Relaxed structures from a DFT study of vanadium (V, which isn't a vacancy) on Ga's site in GaAl7N8 (Cm)

They can include metastable forms and reference structures, such as a clean host or a free molecule. Learned potentials proposed many of the starting structures, and made any amorphous part.

A periodic cell (Al28Ga3N32V, charge +2), relaxed in r2SCAN with forces of up to 0.17 eV/Å left:
64
Lattice="-5.0094 -6.2314 -5.3961 5.0094 -6.2314 5.3961 -5.0098 -6.2314 5.3975" pbc="T T T"
Al -5.021 -7.78 -2.649
N -4.386 -9.34 -1.848
Al -2.493 -9.339 -1.808
N -4.41 -6.228 -1.8
Al -2.503 -6.231 -1.801
Al -2.492 -3.12 -1.807
N -6.904 -12.461 0.001
N -6.972 -9.351 0.001
Ga -5.008 -9.344 -0.005
N -1.9 -9.341 -0.003
Al -5.007 -6.23 0.008
N -1.951 -6.23 -0.005
Ga -0.003 -6.23 -0.002
N -1.901 -3.117 -0.002
Al -7.458 -10.909 0.901
N -4.376 -10.939 0.912
Al -2.499 -10.854 0.928
N 0.578 -10.949 0.868
N -4.395 -7.753 0.929
Al -2.5 -7.779 0.903
N 0.616 -7.828 0.926
Al -2.5 -4.681 0.904
N 0.615 -4.632 0.927
N 0.58 -1.515 0.872
N -6.911 -14.014 2.689
Al -5 -14.005 2.696
N -1.892 -14.021 2.701
N -6.913 -10.909 2.689
Al -5.001 -10.917 2.697
N -1.893 -10.9 2.7
Al -0.013 -10.91 2.745
Al -5.024 -7.832 2.682
N -1.907 -7.786 2.705
Al 0.003 -7.792 2.701
N -1.906 -4.673 2.705
Al 0.004 -4.669 2.702
N 0.624 -9.351 3.547
Al 2.499 -6.229 3.536
N -4.414 -15.572 3.591
Al -2.51 -15.578 3.593
N -4.386 -12.461 3.56
Al -2.496 -12.46 3.602
N -4.414 -9.351 3.591
Al -2.511 -9.344 3.593
N -4.418 -6.228 3.649
Al -2.433 -6.23 3.597
N 0.611 -6.231 3.6
Al -5.022 -15.533 5.365
N -1.902 -12.461 5.398
Al -5.022 -9.39 5.365
N -1.962 -9.34 5.396
Ga 0.002 -9.346 5.391
V -4.993 -6.235 5.395
Al 0.018 -6.229 5.392
N 3.188 -6.228 5.391
Al -2.501 -14.014 6.295
Al -2.501 -10.908 6.295
N 0.615 -10.939 6.323
Al -2.449 -7.783 6.297
N 0.634 -7.75 6.307
Al 2.512 -7.835 6.325
N -1.895 -14.019 8.098
N -1.894 -10.903 8.098
Al -0.013 -10.858 8.076

A periodic cell (Al28Ga3N32V, atomic moments summing to 1.8 μB), relaxed in r2SCAN with forces of up to 0.19 eV/Å left:
64
Lattice="-5.0094 -6.2314 -5.3961 5.0094 -6.2314 5.3961 -5.0098 -6.2314 5.3975" pbc="T T T"
Al -5.009 -7.801 -2.681
N -4.378 -9.355 -1.833
Al -2.484 -9.347 -1.802
N -4.415 -6.229 -1.807
Al -2.51 -6.229 -1.807
Al -2.483 -3.112 -1.802
N -6.939 -12.461 0.002
Al -5.011 -12.46 0.002
Ga -5.01 -9.35 -0.004
N -6.963 -9.341 -0.006
N -1.899 -9.343 0
Al -4.999 -6.231 -0.004
N -1.956 -6.23 -0.004
N -1.899 -3.116 0
Al -7.503 -10.891 0.912
N -4.396 -10.935 0.921
Al -2.495 -10.9 0.904
N 0.625 -10.828 0.945
N -4.393 -7.761 0.909
Al -2.5 -7.791 0.9
N 0.618 -7.808 0.92
Al -2.501 -4.668 0.9
N 0.617 -4.651 0.921
N 0.625 -1.632 0.946
N -6.902 -14.015 2.704
Al -5.001 -14.015 2.701
N -1.898 -14.024 2.703
N -6.901 -10.907 2.704
Al -5.001 -10.908 2.701
N -1.896 -10.897 2.704
Al 0.002 -10.889 2.714
Al -5.007 -7.795 2.684
N -1.891 -7.794 2.695
Al 0.01 -7.788 2.699
N -1.893 -4.665 2.695
Al 0.008 -4.672 2.699
N -4.371 -6.229 3.503
N -4.417 -15.577 3.594
Al -2.512 -15.578 3.589
N -4.379 -12.462 3.558
Al -2.484 -12.461 3.595
N -4.415 -9.347 3.593
Al -2.51 -9.343 3.591
N 0.632 -9.336 3.564
Al -2.479 -6.23 3.576
N 0.59 -6.229 3.598
Al 2.502 -6.231 3.59
Al -5.005 -15.559 5.397
Ga -5.013 -12.461 5.392
N -1.896 -12.461 5.397
Al -5.004 -9.363 5.396
N -1.952 -9.35 5.392
Ga 0.001 -9.341 5.393
V -4.955 -6.23 5.393
N 3.042 -6.229 5.393
Al -2.5 -14.013 6.298
Al -2.5 -10.91 6.298
N 0.616 -10.932 6.304
Al -2.493 -7.8 6.308
N 0.612 -7.755 6.318
Al 2.513 -7.79 6.299
N -1.895 -14.016 8.092
N -1.897 -10.906 8.093
Al 0.001 -10.896 8.079

A periodic cell (Al28Ga3N32V, charge -2, atomic moments summing to 2.9 μB), relaxed in r2SCAN with forces of up to 0.13 eV/Å left:
64
Lattice="-5.0094 -6.2314 -5.3961 5.0094 -6.2314 5.3961 -5.0098 -6.2314 5.3975" pbc="T T T"
Al -4.987 -7.787 -2.691
N -4.376 -9.354 -1.817
Al -2.486 -9.351 -1.797
Al -7.506 -9.345 -1.81
N -4.414 -6.231 -1.762
Al -2.514 -6.23 -1.792
Al -2.486 -3.108 -1.794
N -2.165 -12.462 0.017
N -6.959 -9.353 -0.009
Ga -5.014 -9.348 0.005
N -1.922 -9.336 0.009
Al -5.003 -6.231 0.039
N -1.964 -6.23 0.01
Ga -0.005 -6.232 -0.002
N -1.917 -3.122 0.01
Al -7.508 -10.911 0.922
N -4.417 -10.924 0.937
Al -2.511 -10.901 0.903
N -4.409 -7.776 0.927
Al -2.514 -7.794 0.914
N 0.602 -7.837 0.882
Al -2.515 -4.665 0.915
N 0.603 -4.627 0.885
N 0.677 -10.816 1.023
N 0.671 -1.641 1.007
N -6.891 -14.01 2.724
Al -4.999 -14.014 2.709
N -1.884 -14.019 2.706
N -6.889 -10.911 2.727
Al -4.998 -10.908 2.712
N -1.885 -10.9 2.706
Al 0.023 -10.902 2.716
N -1.856 -7.816 2.686
Al 0.03 -7.806 2.673
Al 0.029 -4.655 2.674
N -1.857 -4.647 2.686
Al -5.012 -7.781 2.751
N -4.236 -6.24 3.339
N -4.384 -15.547 3.579
N -4.373 -12.461 3.56
Al -2.478 -12.46 3.591
N -4.391 -9.37 3.583
Al -2.5 -9.344 3.588
N 0.633 -9.335 3.585
Al -2.424 -6.232 3.563
N 0.581 -6.231 3.557
Al 2.512 -6.229 3.604
Al -5.011 -15.678 5.377
N -1.906 -12.462 5.398
Al -5.008 -9.255 5.385
N -1.95 -9.339 5.387
Ga -0.006 -9.346 5.408
N -1.879 -6.229 5.393
Al 0.049 -6.23 5.388
Al -2.52 -14.03 6.284
Al -2.518 -10.894 6.283
N 0.6 -10.919 6.328
Al -2.507 -7.778 6.314
N 0.593 -7.767 6.332
Al 2.5 -7.789 6.3
N -1.922 -14.024 8.07
N -1.925 -10.899 8.068
Al -0.004 -10.915 8.162
V -0.072 -12.428 10.597

A periodic cell (Al28Ga3N32V, charge -4, atomic moments summing to 2.9 μB), relaxed in r2SCAN with forces of up to 0.16 eV/Å left:
64
Lattice="-5.0094 -6.2314 -5.3961 5.0094 -6.2314 5.3961 -5.0098 -6.2314 5.3975" pbc="T T T"
Al -5.003 -7.753 -2.752
Al -7.517 -9.382 -1.833
N -4.391 -9.307 -1.823
Al -2.512 -9.316 -1.822
N -4.421 -6.23 -1.765
Al -2.523 -6.229 -1.8
Al -2.512 -3.144 -1.822
N -6.952 -9.359 -0.053
N -6.719 -12.461 0.029
N -2.439 -12.461 0.04
Ga -5.018 -9.297 0.014
N -1.941 -9.309 -0.005
N -1.977 -6.229 0.001
N -1.941 -3.15 -0.005
N 0.589 -7.838 0.829
N 0.589 -4.622 0.829
Al -7.469 -10.934 0.878
N -4.416 -10.851 0.949
Al -2.513 -10.876 0.901
Al -2.53 -7.775 0.937
Al -2.53 -4.684 0.937
N 0.722 -10.805 0.972
N -4.425 -7.733 0.979
N 0.722 -1.655 0.972
Al 0.006 -10.938 2.644
N -6.891 -13.989 2.715
Al -5.006 -14.048 2.7
N -1.904 -14.037 2.703
N -6.89 -10.933 2.715
Al -5.006 -10.874 2.7
N -1.904 -10.885 2.703
N -1.782 -7.829 2.66
Al 0.098 -7.82 2.65
N -1.782 -4.63 2.66
Al 0.098 -4.64 2.65
Al -5.069 -7.63 2.885
N -4.384 -12.461 3.525
N -3.986 -6.23 3.489
N 0.624 -6.23 3.501
N -4.401 -15.588 3.57
Al -2.489 -12.461 3.559
N 0.618 -9.384 3.574
N -4.401 -9.334 3.57
Al -2.507 -9.309 3.563
Al -2.227 -6.23 3.603
Al 2.679 -6.23 3.562
V 4.73 -6.23 5.216
N -1.943 -9.332 5.343
Al -5.024 -15.689 5.355
Ga -5.032 -12.461 5.366
N -1.925 -12.461 5.369
Al -0.009 -12.461 5.441
Ga -0.009 -9.394 5.41
Al -5.024 -9.233 5.355
Al 0.27 -6.23 5.387
Al -2.541 -14.056 6.238
Al -2.541 -10.867 6.237
Al -2.459 -7.757 6.274
N 0.594 -7.839 6.345
Al 2.496 -7.814 6.298
N 0.584 -10.958 6.375
N -2.01 -14.122 7.993
N -2.01 -10.801 7.992
Al -0.06 -11.062 8.281

A periodic cell (Al28Ga3N32V, charge -3, atomic moments summing to 3.3 μB), relaxed in r2SCAN with forces of up to 0.18 eV/Å left:
64
Lattice="-5.0094 -6.2314 -5.3961 5.0094 -6.2314 5.3961 -5.0098 -6.2314 5.3975" pbc="T T T"
Al -5.002 -7.731 -2.761
Al -7.513 -9.357 -1.801
N -4.385 -9.323 -1.84
Al -2.496 -9.338 -1.805
Al -2.506 -6.23 -1.791
Al -2.496 -3.12 -1.804
N -4.398 -6.23 -1.75
N -6.797 -12.461 0.004
N -6.934 -9.342 -0.018
Ga -4.999 -9.32 -0.003
N -1.932 -9.313 0.006
Al -5.006 -6.23 0.037
N -1.959 -6.23 0.014
Ga -0.004 -6.23 -0.005
N -1.932 -3.147 0.007
Al -7.454 -10.919 0.903
N -4.413 -10.882 0.946
Al -2.494 -10.896 0.901
Al -2.522 -7.782 0.927
N 0.601 -7.837 0.873
Al -2.522 -4.678 0.926
N 0.6 -4.623 0.873
N 0.757 -10.783 0.983
N -4.413 -7.752 0.955
N 0.757 -1.676 0.983
Al 0.007 -10.96 2.635
N -6.873 -14.006 2.729
Al -4.99 -14.028 2.71
N -1.908 -14.038 2.719
N -6.874 -10.916 2.73
Al -4.99 -10.895 2.71
N -1.907 -10.885 2.718
N -1.86 -7.811 2.691
Al 0.024 -7.818 2.665
N -1.86 -4.649 2.691
Al 0.024 -4.642 2.666
Al -5.016 -7.746 2.8
N -4.227 -6.23 3.448
N 0.572 -6.23 3.508
N -4.393 -15.564 3.588
N -4.372 -12.461 3.554
Al -2.477 -12.461 3.58
N -4.393 -9.358 3.588
N 0.625 -9.367 3.556
Al -2.503 -9.334 3.595
Al -2.418 -6.23 3.606
Al 2.501 -6.229 3.568
Al -5.015 -15.685 5.38
N -1.91 -12.461 5.393
Ga 0.011 -9.371 5.393
N -1.925 -9.348 5.378
Al -5.015 -9.237 5.38
Al 0.167 -6.229 5.385
N 2.614 -6.23 5.38
V 4.724 -6.23 5.382
Al -2.52 -14.037 6.273
Al -2.521 -10.885 6.272
Al -2.445 -7.771 6.298
N 0.596 -7.809 6.342
Al 2.516 -7.795 6.298
N 0.596 -10.939 6.351
N -1.93 -14.034 8.056
N -1.93 -10.888 8.055
Al -0.007 -10.945 8.196

A periodic cell (Al28Ga3N32V, charge -1, atomic moments summing to 2.5 μB), relaxed in r2SCAN with forces of up to 0.12 eV/Å left:
64
Lattice="-5.0094 -6.2314 -5.3961 5.0094 -6.2314 5.3961 -5.0098 -6.2314 5.3975" pbc="T T T"
Al -5.007 -7.777 -2.714
N -4.381 -9.35 -1.831
Al -2.489 -9.347 -1.803
N -4.403 -6.23 -1.79
Al -2.508 -6.23 -1.806
Al -2.489 -3.112 -1.803
N -6.938 -12.461 0.005
Al -5.004 -12.461 0.001
N -6.955 -9.335 -0.009
Ga -5.008 -9.349 -0.01
N -1.9 -9.343 0.001
Al -4.993 -6.23 0
N -1.957 -6.23 -0.002
N -1.9 -3.116 0.001
V -9.969 -12.461 0.052
Al -7.504 -10.882 0.918
N -4.408 -10.93 0.926
Al -2.498 -10.914 0.898
N -4.393 -7.766 0.905
Al -2.502 -7.793 0.903
N 0.619 -7.795 0.915
Al -2.502 -4.666 0.903
N 0.619 -4.665 0.916
N 0.666 -10.745 0.978
N 0.666 -1.715 0.978
N -6.89 -14.015 2.713
Al -4.996 -14.018 2.704
N -1.905 -14.026 2.704
N -6.89 -10.907 2.713
Al -4.997 -10.903 2.704
N -1.905 -10.896 2.704
Al 0.002 -10.914 2.683
Al -5.005 -7.783 2.686
N -1.89 -7.798 2.694
Al 0.009 -7.794 2.696
N -1.89 -4.661 2.695
Al 0.008 -4.665 2.696
N -4.362 -6.23 3.456
N -4.414 -15.578 3.592
Al -2.51 -15.577 3.59
N -4.376 -12.461 3.558
Al -2.481 -12.461 3.591
N -4.414 -9.345 3.593
Al -2.509 -9.345 3.59
N 0.628 -9.341 3.565
Al -2.494 -6.23 3.575
N 0.577 -6.23 3.587
Al 2.493 -6.23 3.592
Al -4.999 -15.558 5.401
Ga -5.016 -12.461 5.389
N -1.893 -12.461 5.396
Al -4.999 -9.365 5.401
N -1.945 -9.356 5.387
Ga 0.001 -9.343 5.386
N 2.959 -6.229 5.38
Al -2.501 -14.014 6.296
Al -2.501 -10.908 6.296
N 0.617 -10.925 6.301
Al -2.495 -7.809 6.314
N 0.602 -7.76 6.322
Al 2.512 -7.777 6.294
N -1.9 -14.016 8.086
N -1.901 -10.906 8.087
Al 0.004 -10.908 8.082

A periodic cell (Al28Ga3N32V, charge +1, atomic moments summing to 0.9 μB), relaxed in r2SCAN with forces of up to 0.25 eV/Å left:
64
Lattice="-5.0094 -6.2314 -5.3961 5.0094 -6.2314 5.3961 -5.0098 -6.2314 5.3975" pbc="T T T"
Al -5.02 -7.788 -2.657
N -4.387 -9.347 -1.838
Al -2.493 -9.345 -1.803
N -4.414 -6.225 -1.806
Al -2.507 -6.228 -1.805
Al -2.486 -3.114 -1.807
N -6.918 -12.464 0.003
N -6.966 -9.345 -0.001
Ga -5.007 -9.345 0.002
N -1.905 -9.345 0
Al -5.004 -6.227 0.001
N -1.954 -6.231 -0.007
N -1.903 -3.121 -0.002
Al -7.473 -10.902 0.907
N -4.378 -10.939 0.914
Al -2.488 -10.889 0.918
N 0.612 -10.884 0.877
Al -2.499 -7.786 0.902
N 0.619 -7.817 0.922
N -4.393 -7.749 0.925
Al -2.503 -4.677 0.902
N 0.614 -4.642 0.925
N 0.574 -1.582 0.909
N -6.917 -14.017 2.694
Al -5.008 -14.008 2.694
N -1.9 -14.026 2.704
N -6.904 -10.906 2.698
Al -4.998 -10.91 2.695
N -1.889 -10.898 2.703
Al 0.001 -10.902 2.709
Al -5.007 -7.795 2.694
N -1.894 -7.791 2.698
Al 0.01 -7.788 2.699
N -1.9 -4.669 2.7
Al 0.006 -4.673 2.703
N 0.629 -9.348 3.547
N -4.419 -15.569 3.588
Al -2.514 -15.58 3.593
N -4.384 -12.461 3.556
Al -2.49 -12.459 3.598
N -4.413 -9.345 3.587
Al -2.509 -9.344 3.59
N -4.38 -6.205 3.589
Al -2.451 -6.232 3.588
N 0.608 -6.231 3.601
Al 2.51 -6.236 3.576
Al -5.018 -15.541 5.377
Ga -5.013 -12.462 5.392
N -1.9 -12.459 5.397
Al -5.016 -9.385 5.372
N -1.965 -9.342 5.397
Ga -0.004 -9.343 5.385
V -4.966 -6.243 5.405
Al 0.009 -6.229 5.395
N 3.129 -6.244 5.405
Al -2.497 -14.012 6.299
Al -2.502 -10.91 6.3
N 0.613 -10.931 6.313
Al -2.486 -7.788 6.301
N 0.619 -7.754 6.309
Al 2.505 -7.819 6.315
N -1.888 -14.017 8.096
N -1.901 -10.907 8.1
Al -0.012 -10.874 8.077

A periodic cell (Al56Ga7N64V, charge +2), relaxed in r2SCAN:
128
Lattice="-10.0192 -6.2314 0.0014 10.0192 -6.2314 -0.0014 -0.0004 -6.2314 10.7936" pbc="T T T"
N -1.897 -9.345 0
N 3.045 -9.348 0
N -6.904 -6.232 0.003
Al -4.977 -6.231 0.001
N 3.11 -6.231 0.002
Al 5.01 -6.231 0
N -1.897 -3.118 0
N 3.045 -3.115 0
N 0.589 -10.956 0.876
Al -2.492 -10.859 0.932
Al 2.573 -10.91 0.907
Al -7.447 -7.785 0.908
N -4.399 -7.762 0.925
Al -2.504 -7.783 0.913
N 0.615 -7.832 0.924
Al 2.511 -7.782 0.911
Al 7.527 -7.835 0.931
N 5.652 -7.746 0.915
N -4.399 -4.7 0.925
Al -2.504 -4.679 0.913
Al 2.511 -4.681 0.911
N 5.652 -4.716 0.915
N 0.616 -4.632 0.925
N 0.588 -1.507 0.876
Al -5.001 -10.91 2.704
N -1.887 -10.902 2.703
N 3.106 -10.911 2.697
N -6.913 -7.784 2.698
Al -5 -7.789 2.709
N -1.898 -7.793 2.7
Al 0 -7.787 2.704
N 3.12 -7.786 2.696
Al 5.019 -7.783 2.703
N 8.132 -7.793 2.702
Al -5 -4.674 2.709
N -1.898 -4.67 2.7
Al -0.001 -4.676 2.705
N 3.12 -4.678 2.696
Al -0.006 -14.017 2.75
Al -0.006 -10.91 2.75
N 0.634 -9.349 3.547
N 0.634 -3.114 3.547
Al -2.489 -12.463 3.609
N 0.601 -12.463 3.598
Al 2.508 -12.463 3.603
Al -7.485 -9.353 3.6
Al 7.507 -9.356 3.601
N -4.413 -9.35 3.595
Al -2.512 -9.338 3.602
Al 2.534 -9.342 3.599
N 5.606 -9.344 3.594
N -4.384 -6.231 3.56
Al -2.487 -6.231 3.6
N 0.599 -6.231 3.596
Al 2.506 -6.232 3.593
N 5.644 -6.231 3.558
N -1.893 -12.463 5.4
Al 0.011 -12.462 5.41
N 3.06 -12.463 5.395
Ga -10.016 -9.346 5.397
N -6.907 -9.347 5.4
Al -5 -9.347 5.399
N -1.947 -9.35 5.396
Ga 0.003 -9.348 5.395
N 3.112 -9.347 5.399
Al 5.019 -9.347 5.398
N 8.072 -9.345 5.395
Ga -5.007 -6.231 5.399
N -1.898 -6.232 5.4
Al 0.005 -6.231 5.394
N 3.058 -6.231 5.394
Ga 5.011 -6.231 5.394
Al -2.501 -14.016 6.303
N 0.621 -13.992 6.319
Al 2.516 -14.023 6.302
Al -7.503 -10.902 6.297
N -4.394 -10.872 6.321
Al -2.501 -10.91 6.303
N 0.621 -10.933 6.319
Al 2.516 -10.903 6.302
N 5.63 -10.872 6.322
Al 7.519 -10.907 6.29
N -4.389 -7.821 6.323
Al -2.501 -7.788 6.292
Al 2.517 -7.792 6.296
N 5.625 -7.821 6.319
N 0.62 -7.749 6.328
N 0.62 -4.714 6.329
Al -0.01 -17.093 8.079
N -1.894 -14.016 8.098
Al 0.004 -14.009 8.09
N 3.12 -14.022 8.1
N -6.915 -10.903 8.102
Al -5.002 -10.902 8.094
N -1.894 -10.91 8.099
Al 0.004 -10.916 8.09
N 3.12 -10.904 8.099
Al 5.018 -10.904 8.096
N 8.128 -10.905 8.098
Al -5.002 -7.79 8.097
N -1.891 -7.79 8.099
Al -0.01 -7.833 8.079
N 3.104 -7.791 8.101
Al 5.018 -7.792 8.092
Al 7.514 -12.463 8.939
Al -2.495 -15.568 8.988
N 0.598 -15.575 8.993
Al 2.505 -15.57 8.985
Al -7.434 -12.463 8.995
N -4.424 -12.463 8.993
Al -2.515 -12.463 8.985
N 0.627 -12.463 8.961
Al 2.523 -12.463 8.991
N 5.631 -12.463 9.007
Al -2.496 -9.358 8.988
N 0.597 -9.35 8.994
Al 2.504 -9.355 8.985
N -4.386 -9.346 8.959
N 5.633 -9.347 8.958
N 0.596 -6.231 9.051
Ga 5.013 -15.573 10.789
Al -0.009 -15.541 10.764
V -9.989 -12.463 10.794
N -1.959 -12.463 10.789
Ga -0.006 -12.463 10.79
N 8.215 -12.463 10.791
Al -0.009 -9.385 10.765
Ga 5.013 -9.352 10.789

A periodic cell (Al56Ga7N64V, atomic moments summing to 1.8 μB), relaxed in r2SCAN:
128
Lattice="-10.0192 -6.2314 0.0014 10.0192 -6.2314 -0.0014 -0.0004 -6.2314 10.7936" pbc="T T T"
N -1.904 -9.344 0.002
Al 0.002 -9.332 0.004
N -6.943 -6.232 0.003
Al -5.019 -6.231 0.002
N 3.112 -6.232 0
Al 5.023 -6.231 0.001
N -1.904 -3.12 0.003
Al 0.002 -3.131 0.005
Al -2.494 -10.905 0.906
Al 2.511 -10.894 0.915
N 0.623 -10.836 0.946
Al -7.508 -7.801 0.916
N -4.404 -7.754 0.922
Al -2.508 -7.792 0.906
N 0.615 -7.812 0.923
Al 2.509 -7.783 0.905
N 5.628 -7.758 0.923
Al 7.525 -7.79 0.905
N -4.404 -4.708 0.922
Al -2.507 -4.672 0.906
N 0.615 -4.651 0.923
Al 2.509 -4.68 0.906
N 5.628 -4.704 0.923
N 0.622 -1.627 0.946
Al -5.005 -10.907 2.701
N -1.898 -10.901 2.705
Al 0 -10.895 2.714
N 3.114 -10.909 2.705
N -6.905 -7.786 2.706
Al -5.007 -7.787 2.704
N -1.9 -7.794 2.7
Al 0.002 -7.79 2.7
N 3.113 -7.786 2.7
Al 5.014 -7.788 2.7
N 8.121 -7.795 2.703
Al -5.007 -4.676 2.704
N -1.9 -4.67 2.7
Al 0.002 -4.673 2.701
N 3.113 -4.677 2.7
Al 0 -1.568 2.714
Al -2.488 -12.463 3.598
N 0.592 -12.463 3.599
Al 2.496 -12.463 3.595
Al -7.497 -9.349 3.6
N -4.418 -9.347 3.598
Al -2.514 -9.348 3.594
N 0.626 -9.342 3.567
Al 2.523 -9.346 3.599
N 5.601 -9.348 3.596
Al 7.505 -9.348 3.592
N -4.382 -6.232 3.561
Al -2.486 -6.232 3.598
N 0.592 -6.232 3.596
Al 2.497 -6.232 3.592
N 5.636 -6.231 3.559
N 0.626 -3.122 3.567
N -1.902 -12.463 5.4
Al 0.004 -12.463 5.4
N 3.052 -12.463 5.395
Ga 5.006 -12.462 5.395
N -6.911 -9.346 5.401
Al -5.005 -9.347 5.398
N -1.959 -9.348 5.395
Ga -0.005 -9.348 5.396
N 3.108 -9.349 5.399
Al 5.015 -9.347 5.397
N 8.06 -9.347 5.394
Ga 10.014 -9.346 5.395
N -1.903 -6.232 5.4
Al 0.005 -6.231 5.396
N 3.052 -6.231 5.395
Ga 5.007 -6.231 5.394
Al -2.502 -14.017 6.303
N 0.613 -13.988 6.321
Al 2.508 -14.023 6.304
Al -7.511 -10.9 6.302
N -4.396 -10.872 6.321
Al -2.503 -10.909 6.303
N 0.613 -10.937 6.321
Al 2.508 -10.902 6.304
N 5.623 -10.872 6.319
Al 7.516 -10.908 6.301
N -4.396 -7.821 6.32
Al -2.503 -7.786 6.302
N 0.615 -7.76 6.311
Al 2.508 -7.794 6.3
N 5.624 -7.821 6.319
N 0.615 -4.702 6.311
N -1.899 -14.016 8.098
Al 0.001 -14.018 8.098
N 3.113 -14.025 8.097
N -6.905 -10.897 8.096
Al -5.007 -10.901 8.098
N -1.9 -10.911 8.098
Al 0.001 -10.908 8.098
N 3.112 -10.901 8.097
Al 5.013 -10.904 8.098
N 8.121 -10.908 8.094
Al -5.006 -7.79 8.099
N -1.898 -7.788 8.095
Al 0 -7.793 8.083
N 3.114 -7.797 8.094
Al 5.013 -7.793 8.096
Al 0 -4.669 8.083
N 0.636 -6.231 8.911
Al -2.487 -15.579 8.993
N 0.591 -15.579 8.994
Al 2.497 -15.577 8.989
Al -7.493 -12.463 8.977
N -4.425 -12.463 8.997
Al -2.518 -12.463 8.991
N 0.626 -12.463 8.957
Al 2.524 -12.463 8.993
N 5.604 -12.463 8.991
Al 7.512 -12.463 8.991
N -4.382 -9.347 8.957
Al -2.487 -9.347 8.994
N 0.59 -9.347 8.994
Al 2.496 -9.348 8.989
N 5.637 -9.348 8.956
N 3.055 -15.575 10.789
Ga 5.008 -15.575 10.79
V -9.966 -12.463 10.791
N -1.963 -12.464 10.791
Ga -0.008 -12.463 10.791
N 8.064 -12.463 10.79
N 3.055 -9.351 10.79
Ga 5.008 -9.35 10.79

A periodic cell (Al56Ga7N64V, charge -1, atomic moments summing to 2.5 μB), relaxed in r2SCAN with forces of up to 0.13 eV/Å left:
128
Lattice="-10.0192 -6.2314 0.0014 10.0192 -6.2314 -0.0014 -0.0004 -6.2314 10.7936" pbc="T T T"
N -1.908 -9.336 0.006
Al 0.001 -9.329 0.015
Ga 5.008 -9.341 -0.001
N -6.952 -6.23 0.004
Al -5.029 -6.23 0.003
N 3.12 -6.231 0.003
Al 5.041 -6.23 0.001
N -1.912 -3.124 0.004
Al 0.002 -3.103 0.003
Al -2.498 -10.91 0.904
Al 2.498 -10.884 0.922
Al -7.52 -7.81 0.92
N -4.405 -7.751 0.924
Al -2.51 -7.789 0.907
N 0.615 -7.799 0.923
Al 2.508 -7.78 0.904
N 5.619 -7.764 0.931
Al 7.531 -7.775 0.894
N -4.406 -4.709 0.924
Al -2.508 -4.67 0.905
N 0.612 -4.653 0.917
Al 2.504 -4.678 0.902
N 5.616 -4.695 0.933
N 0.64 -10.764 0.988
N 0.657 -1.706 0.994
Al -5.014 -10.903 2.703
N -1.908 -10.898 2.711
Al -0.005 -10.896 2.706
N 3.119 -10.91 2.712
Al 5.012 -10.906 2.704
N -6.897 -7.785 2.715
Al -5.006 -7.787 2.706
N -1.9 -7.793 2.701
Al 0.004 -7.793 2.701
N 3.105 -7.786 2.703
Al 5.007 -7.79 2.7
N 8.115 -7.793 2.705
N -1.901 -4.669 2.701
Al 0.004 -4.667 2.695
N 3.104 -4.678 2.703
Al 0.001 -1.563 2.699
Al -2.492 -12.463 3.594
N 0.591 -12.461 3.607
Al 2.492 -12.464 3.594
Al -7.505 -9.346 3.6
N -4.419 -9.346 3.602
Al -2.516 -9.348 3.595
N 0.619 -9.341 3.58
Al 2.512 -9.349 3.6
N 5.601 -9.347 3.6
Al 7.506 -9.344 3.591
N -4.381 -6.23 3.563
Al -2.486 -6.231 3.597
N 0.585 -6.231 3.599
Al 2.487 -6.232 3.593
N 5.627 -6.231 3.561
N 0.622 -3.122 3.577
N -1.908 -12.464 5.4
Al 0 -12.463 5.4
N 3.048 -12.464 5.398
Ga 5.002 -12.463 5.395
N -6.913 -9.348 5.401
Al -5.009 -9.348 5.4
N -1.966 -9.349 5.397
Ga -0.01 -9.35 5.401
N 3.106 -9.348 5.4
Al 5.01 -9.347 5.398
N 8.056 -9.347 5.395
Ga 10.011 -9.345 5.393
N -1.904 -6.232 5.399
Al 0.006 -6.235 5.403
N 3.045 -6.234 5.396
Ga 4.999 -6.233 5.396
Al -2.502 -14.018 6.304
N 0.612 -13.987 6.323
Al 2.505 -14.027 6.304
Al -7.517 -10.901 6.305
N -4.396 -10.875 6.32
Al -2.503 -10.91 6.305
N 0.612 -10.942 6.324
Al 2.505 -10.901 6.305
N 5.621 -10.872 6.317
Al 7.515 -10.909 6.303
N -4.401 -7.822 6.318
Al -2.506 -7.786 6.304
N 0.606 -7.771 6.312
Al 2.496 -7.797 6.307
N 5.625 -7.821 6.318
N 0.613 -4.695 6.302
N -1.901 -14.017 8.099
Al 0.001 -14.019 8.101
N 3.108 -14.027 8.096
N -6.898 -10.894 8.093
Al -5.007 -10.901 8.099
N -1.902 -10.911 8.1
Al 0.002 -10.91 8.101
N 3.112 -10.905 8.095
Al 5.012 -10.907 8.097
N 8.12 -10.909 8.089
Al -5.009 -7.79 8.098
N -1.908 -7.791 8.088
Al -0.003 -7.785 8.108
N 3.125 -7.806 8.092
Al 5.015 -7.797 8.098
Al 0.003 -4.681 8.082
N 0.665 -6.235 8.824
Al -2.482 -15.586 8.997
N 0.588 -15.577 8.994
Al 2.494 -15.581 8.992
Al -7.504 -12.468 8.968
N -4.424 -12.464 8.997
Al -2.517 -12.463 8.994
N 0.63 -12.466 8.955
Al 2.529 -12.465 8.999
N 5.595 -12.464 8.981
Al 7.516 -12.467 9.004
N 0.596 -9.359 8.988
Al 2.495 -9.35 8.99
N 5.642 -9.351 8.954
N -4.384 -9.347 8.956
Al -2.486 -9.342 8.999
N 3.058 -15.571 10.788
V -9.944 -12.458 10.788
N -1.963 -12.462 10.792
Ga -0.006 -12.456 10.791
N 7.981 -12.454 10.791
N 3.064 -9.355 10.784
Ga 5.008 -9.35 10.79
